Computed values

r²SCAN+rVV10//rev-vdW-DF2 predicts that (CH3)3CNH2 adsorbed on Rh(111) precovered with 1.9 (MeCp) per nm² (1.57 nm² cell) (remark: the same calculation in rev-vdW-DF2 missed its lab check on clean surfaces; the slab's lower magnetic state isn't used) has a surface binding energy of the adsorbate, E<sub>b</sub> (negative if bound) of -1.44 eV.

rev-vdW-DF2 gives CH<sub>3</sub>Cl adsorbed on Al/Cu-terminated θ-CuAl<sub>2</sub>(101) (remark: this method missed its lab check) a surface binding energy of the adsorbate, E<sub>b</sub> (negative if bound) of -0.29 eV and a formation energy E<sub>f</sub> with respect to gaseous CH<sub>4</sub>, HCl and H<sub>2</sub> of 0.55 eV.